Task: estimate the EAM (force field) result for Pd4Pt5 intermetallic (I4/mmm, no. 139).
Answer: mean atomic volume 15 Å³ per atom